Relaxed structures from a DFT study of the gas-phase addition OsO4 + HBr → OsO3(OH)Br

They can include metastable forms and fragments. Learned potentials proposed many of the starting structures.

A free molecule (1 Br, 1 H, 4 O and 1 Os atoms, singlet), relaxed in ωB97X-D3(BJ):
7
pbc="F F F"
Os -0.034 0.283 0.366
Br 0.254 -2.085 1.1
O 0.088 -0.74 -1.255
H 0.013 -0.122 -2.002
O -1.438 0.386 1.271
O -0.19 1.559 -0.748
O 1.307 0.719 1.268

A free molecule (1 Br, 1 H, 4 O and 1 Os atoms, singlet), relaxed in ωB97X-D3(BJ):
7
pbc="F F F"
Os -0.377 -0.399 -0.026
Br 2.161 -0.117 -0.266
O -0.153 1.464 0.27
H 0.79 1.692 0.203
O -0.364 -1.082 -1.553
O -0.057 -1.547 1.148
O -2 -0.011 0.224
